Task: estimate the r2SCAN+D3(BJ)-ATM result for ZnN6 (C2) (remark: doubtful: it includes the strain energy of another functional's geometry).
Answer: ΔEf 0.37 eV per atom
As measured, ZnN6 (phase not stated) has a formation enthalpy of 52 kcal/mol (298.15 K).

Task: estimate the DD-r2SCANH result for LiZnPO4 (I-4) (uniaxially strained by +1% along [100]).
Answer: calculated bandgap 8.66 eV

Q: What does AM05 give for La3Ge (Pm-3m)?
A: The ΔEf is -0.42 eV per atom.

Task: estimate the PBEsol result for La2Rh2Au (P2/m).
Answer: V/N 22.1 Å3/atom